Calculated properties

[RPBE//r2SCAN+rVV10] GaF3(01-12) surface with one added formula unit of GaF3, reaction Ga* + 3 F* + 2 SiI4(g) → GaFI2(g) + 2 SiFI3(g) at the added Ga atom (originally bonded to 6 F), lateral cell area of 2.01 nm² (remark: r2SCAN+rVV10 missed its lab check on which materials etch): net reaction energy per atom removed = -1.21 eV
[r2SCAN meta-GGA] Ge diffusion in fcc Ir (bulk) (remark: this method missed its lab check): activation energy for diffusion (including any defect formation energy) = 3.50 eV
[ωB97M-V/SMD//B3LYP-D4] the aqueous cleavage of the B-N bond of B(NH2)2-NHB(NH2)2 (a cluster model of boron nitride) by water, 3 further explicit waters, in pure water, an alternative to the lowest path found, associative path (remark: this method missed its lab check): activation free energy at 25 °C (largest rise from the reactants or any earlier minimum) = 101.6 kJ mol⁻¹
[ωB97X-D3(BJ)] the gas-phase protolysis Sc(Me-amd)Cp2 + CH3OH → Sc(Me-amd)(CH3O)Cp + CpH, Me-amd: N,N'-dimethylacetamidinate: entropy change of the reaction at 298 K and 1 bar = 23.8 J/(mol K), change in zero-point energy on reaction = -4.0 kJ mol⁻¹
[rev-vdW-DF2] Si(111) with 100% of its topmost atoms present as Si–H (one H each), band of the rock of CH3 bonded to N (mixed with the rock of CH3 bonded to C; the lower in wavenumber of 2 such; 6 modes per cell) at the reacting site after the step Si-H* + Hf(NEtMe)4 → Si-Hf(NEtMe)3* + HNEtMe, lateral cell size 1.2 nm² (remark: not checked against measurements; the product may have lower forms): IR intensity per cell from the dynamic dipole normal to the surface = 10 km/mol
[DFT (PBEsol)] 6-atom Au cluster on the bare RuAl(110) surface, lowest-energy flat-lying configuration: r_min(Au-Au) within the cluster = 2.73 angstrom, shortest bond length to surface Al = 2.51 angstrom, net Bader charge of the cluster = -3.15 e, net Hirshfeld spin moment of the cluster = 0.0 Bohr magnetons, cluster–support adhesion energy, E_adh (gas-phase cluster fixed in the adsorbed geometry as reference, positive for binding) = 13.11 eV
[r2SCAN+rVV10] β-Si3N4 (0001) surface with NH2 and NH densities of 6.0 and 6.0 nm⁻², respectively, reaction N-H* + Sb(OEt)3 → N-Sb(OEt)2* + EtOH (first ligand exchange), 1.50 nm² slab cell: Sb-N internuclear distance across the new bond in the optimized product structure = 1.99 angstrom
[HSE06 hybrid DFT] h-BN, antisite nitrogen on the boron sublattice (NB), charge state +1, total spin S = 1/2, near-D_3h symmetry, experimental lattice constants: sum of B atomic spin populations = 0.09 electrons, sum of N atomic spin populations = 0.91 electrons
[PBE0-D3(BJ)//ωB97X-D3(BJ)] gas-phase dissociative ionization e⁻ + Ti(NMe2)3(SMe) → Ti(NMe2)3⁺ + SMe + 2 e⁻ (remark: not checked against measurements): thermochemical threshold E_th(0 K) = 8.92 eV
[LAK on r2SCAN geometries] amorphous indium zinc oxide with an atomic In:Zn ratio of 5:1, O atom (bonded to 4 In; 2.94 Å from the defect) at interstitial H (charge +1; as a hydroxyl; nearest metals Zn at 2.5 Å, In at 2.6 Å, In at 2.7 Å, In at 2.9 Å and In at 3.1 Å) (remark: such values missed their lab check; a learned potential made the glass; the sign means little, as η is near 1): ¹⁷O quadrupolar coupling constant C_Q = 2.94 MHz
[rev-vdW-DF2] bare Al(111) substrate, ordered monolayer of the phosphonic acid C6H7O3P (R-PO(OH)2 → RPO3H* + ½ H2, R = phenyl), packing density 4.84 molecules/nm², 2 per supercell (remark: this kind of calculation missed its lab check): d_SAM (top uncoated-surface atom to top adsorbate atom, excl. H) = 7.2 angstrom
[HSE06 at r2SCAN's lattice] wurtzite ZnO, copper-aluminum pair (CuZn–AlZn), charge +1, Cs symmetry, local vibrational mode: the 3rd highest of 7, mainly a stretch of O-Al (remark: its lab check passed, but had no case like this): harmonic vibrational frequency = 693 cm-1
[r2SCAN+rVV10] (-111) facet of monoclinic ZrO2 hydroxylated to 4.5 bridging OH sites per nm², band of the symmetric Hf-O stretch of O bonded to Hf and Zr (mixed with the Zr-O stretch of O bonded to Hf and Zr; antisymmetric Zr-O stretch of O bonded to Hf and three Zr; one mode per cell) at the reacting site after the step O-H* + O-HfCl3* → (O)2HfCl2* + HCl (earlier: HfCl4 binds at O-H and loses Cl as HCl), lateral cell size 1.3 nm² (remark: the product may have lower forms): average length of the bonds undergoing the stretching vibration = 1.989 angstrom, longitudinal Cartesian force constant between the bonded atoms = 12.0 eV/Å², fraction of the band's vibrational character from the assigned motion = 42 %
[LAK on r2SCAN geometries] am-Ga2O3, O atom (bonded to 3 Ga; 3.81 Å from the defect) at an O vacancy (charge +2; the missing O was bonded to 4 Ga; nearest metals Ga at 2.1 Å, Ga at 2.1 Å, Ga at 2.3 Å, Ga at 2.4 Å and Ga at 3.1 Å) (remark: such values missed their lab check; a learned potential made the glass): ¹⁷O quadrupolar coupling constant C_Q = 4.58 MHz
[r2SCAN meta-GGA] amorphous In-Ga-Zn oxide (In:Ga:Zn = 1:2:1), Ga atom (bonded to 4 O; 3.34 Å from the defect) at interstitial H (charge -1; as H on metal; nearest metals Ga at 1.6 Å, Zn at 2.1 Å, In at 2.8 Å, Zn at 3.0 Å and Zn at 3.2 Å) (remark: not checked against measurements; a learned potential made the glass; usually not the lowest form at this charge; without the cell's charged background, about 0.2 eV higher per unit of positive charge; with the core hole its sign may differ): initial-state Ga 1s core-level binding energy shift relative to the Ga average in the defect-free film = -0.37 eV, initial-state contribution to the Ga 1s binding energy shift, referenced to the same atom with no defect present = -0.05 eV
[ωB97M-V//ωB97X-D3(BJ)] the gas-phase protolysis Ti(CH3)Cl3 + HN(CH3)2 → Ti(N(CH3)2)(CH3)Cl2 + HCl (remark: this method missed its lab check on activation energies): activation enthalpy at 298 K relative to the separated reactants on the singlet surface = 53.7 kJ mol⁻¹
[one-shot HSE06 on r2SCAN+rVV10 orbitals and geometries] a free-standing (001) film of 6 cation layers cut from antipolar orthorhombic (Pbca) HfO2, indexed on a 10.0 × 5.2 × 5.0 Å cell, bare, doped with 2 N for O and 1 O vacancy per 52 Å² cell, dopants in the middle layers (remark: not checked against measurements; includes a rearrangement of a face): dissolution energy of N from NH3 with formation of H2O = 2.936 eV per N
[RPBE//rev-vdW-DF2] CH3O adsorbed on Ru(0001) precovered with 5.9 CH3 per nm², 1.02 nm² cell (remark: the same calculation in rev-vdW-DF2 missed its lab check on clean surfaces): formation energy referenced to gas-phase CH4, H2O and H2 = 1.49 eV, change in adsorption energy relative to the clean surface (positive = weaker binding) = 0.31 eV
[HSE06 hybrid DFT] corundum (Al2O3), interstitial iridium (Ir_{i}), charge 0, spin 1/2, about C1 symmetry, nucleus: O with 4 Al at 1.90 to 2.00 Å and 1 Ir at 2.48 Å, 2.48 Å from the atom with the most spin (remark: this charge is never the stable one): smallest-magnitude principal value of the ¹⁷O hyperfine tensor = -42.0 MHz, ¹⁷O HFC principal value A_ii (second largest in magnitude) = -42.2 MHz, ¹⁷O HFC principal value A_ii (greatest in magnitude) = -67.2 MHz, core contribution to the ¹⁷O Fermi contact term = 6.06 MHz
[transition-state theory on PBEsol with r2SCAN+rVV10's prefactor] single adatom of Ru on the Cu(100) substrate capped with one pseudomorphic Zn layer (remark: not checked against measurements; the adatom is metastable, as it's lower once it enters or rearranges the surface; the adatom is partly embedded, or the surface buckles under it; functionals disagree on its spin; the added element's arrangement is assumed): surface-diffusion hop rate per path, lowest-barrier direction, 25 °C = 550 s⁻¹, surface-diffusion hop rate per path, lowest-barrier direction, 100 °C = 52000 s⁻¹, surface-diffusion hop rate per path, lowest-barrier direction, 250 °C = 9.1e+06 s⁻¹, surface-diffusion hop rate per path, lowest-barrier direction, 400 °C = 1.6e+08 s⁻¹
[r2SCAN+rVV10] isolated slab with 6 metal-atom layers built from bulk P42/nmc Hf0.5Zr0.5O2 in the (101) orientation, hkl referred to a 3.6×3.6×5.2 Å cell, Hf/Zr alternating planes, clean surfaces, 2 Sc substituting Hf and 1 O vacancy per 45 Å², dopants in the topmost cation layer (remark: not checked against measurements; the doped film is only metastable): mean Δ bond vector, doped vs undoped, in cation layer 1 from the dopant-side face = 0.47 angstrom, mean Δ bond vector, doped vs undoped, in cation layer 2 from the dopant-side face = 0.22 angstrom, mean Δ bond vector, doped vs undoped, in cation layer 3 from the dopant-side face = 0.06 angstrom, mean Δ bond vector, doped vs undoped, in cation layer 4 from the dopant-side face = 0.02 angstrom, mean Δ bond vector, doped vs undoped, in cation layer 5 from the dopant-side face = 0.01 angstrom, mean Δ bond vector, doped vs undoped, in cation layer 6 from the dopant-side face = 0.01 angstrom
[one-shot HSE06 on r2SCAN+rVV10 orbitals and geometries] free-standing (100) slab of antipolar orthorhombic (Pbca) Hf0.5Zr0.5O2 with 6 cation layers, 1 peroxo-type O adatom(s) per 27 Å² surface cell on each side, layer-by-layer Hf/Zr ordering, indices of the 10.0 × 5.2 × 5.1 Å bulk cell (remark: not checked against measurements; the k-mesh can miss a band edge): IP (average of both sides) = 8.10 eV, electron affinity referenced to the mean vacuum level of the two surfaces = 2.66 eV, theoretical electronic band gap (counting any surface states) = 5.4 eV
[binary-encounter-Bethe (BEB) theory on G0W0 levels//ωB97X-D3(BJ)] gaseous SnH3(OH), name: trihydrido(hydroxo)tin (remark: not checked against measurements): peak position of the electron-impact ionization cross section = 70 eV
[TASK on r2SCAN geometries] F-43m SiGe containing 3.7×10²⁰ cm⁻³ of Mg_Si defects (1.56% of Si sites), ordered alloy supercell, periodic charge-neutral doping, pristine r2SCAN lattice constants, SOC not included (remark: not checked against measurements; its carriers are neither clearly free nor bound): shift of the conduction band minimum on doping, referenced to the host atomic cores = 0.038 eV, unfolded weight at the conduction band edge E_c = 98 %, Mg character at the bottom of the conduction band = 0.1 %, conduction band edge spin splitting (minority minus majority) = 0.001 eV
[r2SCAN ΔSCF] Mo(110)/a-SiO2/Mo(110) stack with 1.8 extra O atoms per nm², Mo atom (bonded to 1 O at 2.36 Å, 8 Mo at 2.52 to 3.05 Å and 1 La at 3.10 Å; bonded to the added La; in the electrode's outer plane) at La on Mo's site (1.6 Å into the amorphous SiO2 from the electrode's outer plane) in a stack (remark: atoms' shifts narrowly missed their lab check; one small model of the interface; the stack has a lower, rebuilt form; includes a wider rearrangement of the stack; atoms move off their sites): Mo 3d CLS vs. the same atom with the defect absent = -0.42 eV
[LAK on r2SCAN geometries] non-crystalline In–Ga–Zn oxide with [In]:[Ga]:[Zn] = 5:1:3, O atom (bonded to 2 In and 1 Zn; 1.72 Å from the defect) at interstitial H (charge +1; as a hydroxyl; nearest metals Zn at 2.3 Å, Zn at 2.4 Å, Zn at 2.6 Å, In at 2.8 Å and Zn at 3.0 Å) (remark: such values missed their lab check; a learned potential made the glass): ¹⁷O quadrupolar coupling constant C_Q = 3.02 MHz
[r2SCAN meta-GGA] non-crystalline In–Ga–Zn oxide with [In]:[Ga]:[Zn] = 1:3:2, In atom (bonded to 4 O; to 5 O without the defect; 2.35 Å from the defect) at an O vacancy holding one H (charge +1; as H on metal; the missing O was bonded to 2 In, 1 Ga and 1 Zn; nearest metals In at 2.0 Å, Zn at 2.1 Å, In at 2.4 Å, Ga at 3.0 Å and Ga at 3.3 Å) (remark: not checked against measurements; a learned potential made the glass; without the cell's charged background, about 0.2 eV higher per unit of positive charge; with the core hole its sign may differ): initial-state In 1s core-level binding energy shift relative to the In average in the defect-free film = 0.16 eV, initial-state contribution to the In 1s binding energy shift, referenced to the same atom with no defect present = 0.41 eV
[r2SCAN meta-GGA] zinc-blende GaP, interstitial silver (Ag_{i}), ground-state configuration along the migration path (remark: a rival form or path lies close; not checked against measurements): defect relaxation volume in charge state +1 at E_F = E_VBM = 18.2 Å^3, relaxation volume (charge state +1, electron reservoir at the CBM) = 15.1 Å^3
[optB88-vdW//rev-vdW-DF2] SiH3SiHSiH3 adsorbed on Si-terminated Mo3Si(110) precovered with 14.8 F per nm², 1.35 nm² cell (remark: the same calculation in rev-vdW-DF2 missed its lab check on clean surfaces; the surface itself rearranges; the layer rearranges into a lower form than its reference; may include a further rebuilding of the surface): energy of formation from SiH4(g) and H2(g) = 0.16 eV
[optB86b-vdW] MgCl2 on SnS2 (antiparallel heterobilayer, AbC AcB → AbC BaC sliding), stacking written from the bottom layer up, anion sites capitalized, lattice mismatch fully accommodated by strain (remark: not checked against measurements): a = 3.654 angstrom, change in the electrostatic potential rise from the vacuum below to the vacuum above = 6.6 mV, switchable P_2D (half the absolute change in vertical dipole per area) = 0.029 pC/m, maximum restoring shear stress for interlayer sliding away from AbC AcB stacking = 240 MPa
[TASK on r2SCAN geometries] Zn2SnO4 (P4122) with Mo on 25% of the Sn sites (3.1×10²¹ cm⁻³), periodic array of neutral dopants, at the undoped r2SCAN lattice, no spin-orbit coupling (remark: not checked against measurements; one dopant per cell can't show mixed charge states): number of free charge carriers in the host bands per impurity atom = 0.00
[G0W0@ωB97X-D3(BJ)//ωB97X-D3(BJ)] gaseous Mo(OMe)4, name: tetramethoxomolybdenum (remark: not checked against measurements; a ground state's spin is unsure): negative of the energy of occupied level 1 relative to vacuum, counted from the highest, degenerate levels grouped = 6.7 eV, negative of the energy of occupied level 2 relative to vacuum, counted from the highest, degenerate levels grouped = 10.2 eV, negative of the energy of occupied level 3 relative to vacuum, counted from the highest, degenerate levels grouped = 10.5 eV, negative of the energy of occupied level 4 relative to vacuum, counted from the highest, degenerate levels grouped = 10.8 eV, negative of the energy of occupied level 5 relative to vacuum, counted from the highest, degenerate levels grouped = 11.6 eV, negative of the energy of occupied level 6 relative to vacuum, counted from the highest, degenerate levels grouped = 12.1 eV